Simulation summary

According to r2SCAN+rVV10, the ligand transfer Cl* + Al(CH3)3 → CH3* + AlCl(CH3)2, which hands CH3 to a top Ni atom (originally bonded to 5 Cl) on NiCl₂(10-14) (1.44 nm² supercell) (remark: its electronic state is in doubt; the product has a lower form) has a bond distance of the new C–Ni bond in the final state of 1.96 Å.